First-principles data

amorphous InGaZnO4 (a-InGaZnO4), Zn atom (neighbours O at 1.96, 2.00 and 2.03 Å; H at 1.57 Å; nearest metal Zn at 2.72 Å; 1.57 Å from the defect) at an O vacancy holding one H (charge +1; as H on metal; the missing O was bonded to 1 In, 1 Ga and 2 Zn; nearest metals Ga at 2.0 Å, Zn at 2.2 Å, Zn at 2.4 Å, In at 3.0 Å and Ga at 3.1 Å) by r2SCAN (remark: such values missed their lab check; a learned potential made the glass) => ⁶⁷Zn quadrupolar coupling constant C_Q -18.3 MHz, quadrupolar asymmetry parameter η_Q 0.74